Simulation summary

1. LaZnIn in P31m, Al substituting for Zn (next to 3 In and 6 La), 1 in 9: r²SCAN+D3(BJ)-ATM substitutional energy -0.02 eV
2. tetragonal FeSi$_2$ in P4/mmm, silver on the silicon site, 1 out of 16: DFT-r2SCAN substitutional energy 1.65 eV
3. orthorhombic CuSr$_2$O$_3$ in Immm, rhodium on the strontium site, 1 out of 10: DFT-PBEsol (remark: doubtful: the cells may differ in a second way, such as a distortion that only some of them made, so their differences needn't come from the stated change) substitutional energy 6.11 eV
4. cubic Al$_{12}$Mo in Im$\bar{3}$, niobium on the aluminum site, 1 out of 48: DFT-r2SCAN substitutional energy 0.41 eV
5. orthorhombic Ga$_3$Sr$_4$Ge in Pmm2, lanthanum on the strontium site (next to 5 Ga and 2 Ge), 1 out of 16: DFT-HSE06 substitutional energy -0.47 eV
6. Ba5Al5Sn in P-6m2, Hg substituting for Al (4-fold site), 1 in 20: r²SCAN+D3(BJ)-ATM substitutional energy -0.22 eV
7. cubic Cr$_2$Ta in Fd$\bar{3}$m, sodium on the chromium site, 1 out of 16: DFT-HSE06 (remark: doubtful: it includes the strain energy of another functional's geometry) substitutional energy 4.10 eV
8. YFeAl4 in Pmma, Ti substituting for Y, 1 in 4: SCAN+rVV10 substitutional energy 1.38 eV
9. Zr5InPb3 in P63/mcm, Cd substituting for In, 1 in 4: DFT-PBEsol substitutional energy 0.36 eV
10. ε-Al$_8$Fe$_5$, tin on the iron site (12-fold site), 1 out of 10: DFT-PBEsol substitutional energy 2.39 eV
11. hexagonal Ca$_3$AsP$_2$ in P$\bar{6}$2m, gallium on the arsenic site, 1 out of 6: SCAN (remark: doubtful: it includes the strain energy of another functional's geometry) substitutional energy 2.10 eV
12. ZrTa3Ga2 in Fmm2, Sn substituting for Ta (next to 4 Ga, 8 Ta and 3 Zr), 1 in 18: DFT-PBEsol substitutional energy 0.86 eV
13. tetragonal ZnCu$_4$Ca$_2$Ge$_3$ in P$\bar{4}$m2, aluminum on the zinc site, 1 out of 4: DFT-HSE06 substitutional energy -0.28 eV
14. hexagonal MoNb$_2$Ta$_2$P$_5$ in P$\bar{6}$m2, bismuth on the tantalum site, 1 out of 6: DFT-r2SCAN substitutional energy 5.80 eV
15. orthorhombic AlGa$_2$InIrCa in Pmma, zirconium on the calcium site, 1 out of 4: DFT-PBEsol substitutional energy 0.75 eV
16. trigonal Sn$_4$ZrS$_2$Se$_8$ in P3m1, tellurium on the selenium site (site 5 of 8), 1 out of 24: r²SCAN+D3(BJ) substitutional energy 0.62 eV